First-principles data

interfacial In occupying the Si site in the C54-TiSi₂(311)/Si(111) contact, 0.43×10¹⁴ per cm² by DFT-r2SCAN (remark: the contact is strongly strained; the reference site may not be converged; an idealized interface; this method failed its lab check) => interface segregation energy E_seg with respect to bulk Si -1.39 eV, ΔE_seg from C54-TiSi₂ -1.23 eV
interfacial bismuth impurity on silicon lattice sites, NiSi(100) on Si(111), 1.3×10¹⁴ per cm² by DFT-HSE06 (remark: the contact is strongly strained; the reference site may not be converged; an idealized interface; the same calculation in r2SCAN failed its lab check) => interface segregation energy E_seg with respect to bulk Si -0.93 eV, segregation energy from bulk NiSi -1.40 eV, partitioning energy (bulk NiSi minus bulk Si) 0.46 eV
Si→C substitution at the NiSi₂(001)/Si(001) junction interface, 0.84×10¹⁴ per cm² by DFT-r2SCAN (remark: another sort of site lies lower; an idealized interface; this method failed its lab check) => interface segregation energy E_seg with respect to bulk Si -0.09 eV, segregation energy from bulk NiSi₂ -2.55 eV, electron Schottky barrier height shift, doped minus undoped 0.05 eV
N-for-As or N-for-P substitution at the heterointerface of In₀.₅Ga₀.₅As on (001)-oriented InP, 1.43×10¹⁴ per cm² by DFT-HSE06 => segregation energy from bulk InP -0.01 eV, segregation energy from bulk In₀.₅Ga₀.₅As -0.09 eV, energy change on moving the impurity from the interior of InP to the interior of In₀.₅Ga₀.₅As 0.08 eV, change in the band offsets of In₀.₅Ga₀.₅As relative to InP -0.01 eV
substitutional Ga at the Al(001)/Si(001) interface, on the Si site, 1.69×10¹⁴ per cm² by DFT-r2SCAN (remark: another sort of site lies lower; the contact is strongly strained; an idealized interface; this method failed its lab check) => interface segregation energy E_seg with respect to bulk Si -0.64 eV
interfacial gallium impurity on silicon lattice sites, TiSi(111) on Si(001), 1.12×10¹⁴ per cm² by DFT-HSE06 (remark: the reference site may not be converged; an idealized interface; the same calculation in r2SCAN failed its lab check) => interface segregation energy E_seg with respect to bulk Si -1.13 eV, segregation energy from bulk TiSi -0.77 eV, partitioning energy (bulk TiSi minus bulk Si) -0.36 eV
interstitial H at the In₀.₅Al₀.₅As/In₀.₅Ga₀.₅As(001) interface, 1.44×10¹⁴ per cm² by DFT-r2SCAN => segregation energy from bulk In₀.₅Ga₀.₅As 0.03 eV, segregation energy from bulk In₀.₅Al₀.₅As -0.23 eV, energy change on moving the impurity from the interior of In₀.₅Ga₀.₅As to the interior of In₀.₅Al₀.₅As 0.26 eV
interstitial Na at the SiO₂/Si₀.₇₅Ge₀.₂₅(001) interface, 1.66×10¹⁴ per cm² by DFT-HSE06 (remark: a lone dopant may differ; an idealized interface; this method failed its lab check) => segregation energy from bulk Si₀.₇₅Ge₀.₂₅ -2.08 eV
Sb on the shared Ge/Si sublattice at the interface of C49-TiSi₂(010) with Si₀.₅Ge₀.₅(001), 1.62×10¹⁴ per cm² by DFT-r2SCAN (remark: the reference site may not be converged; a lone dopant may differ; an idealized interface; this method failed its lab check) => segregation energy from bulk Si₀.₅Ge₀.₅ -1.26 eV, energy change on moving the dopant from bulk C49-TiSi₂ to the interface -1.88 eV, dopant partitioning energy, C49-TiSi₂ relative to Si₀.₅Ge₀.₅ 0.62 eV
Si→P substitution at the TiN(001)/Si(001) junction interface, 0.67×10¹⁴ per cm² by DFT-r2SCAN (remark: the reference site may not be converged; an idealized interface; this method failed its lab check) => interface segregation energy E_seg with respect to bulk Si -1.43 eV
interfacial carbon impurity on germanium lattice sites, PdGe(001) on Ge(111), 1.2×10¹⁴ per cm² by DFT-HSE06 (remark: another sort of site lies lower; an idealized interface; the same calculation in r2SCAN failed its lab check) => interface segregation energy E_seg with respect to bulk Ge -0.54 eV, segregation energy from bulk PdGe -2.49 eV, partitioning energy (bulk PdGe minus bulk Ge) 1.95 eV
Si→Ge substitution at the CoSi₂(110)/Si(110) junction interface, 0.8×10¹⁴ per cm² by DFT-r2SCAN (remark: the contact is strongly strained; an idealized interface; this method failed its lab check) => interface segregation energy E_seg with respect to bulk Si -0.01 eV, segregation energy from bulk CoSi₂ -0.67 eV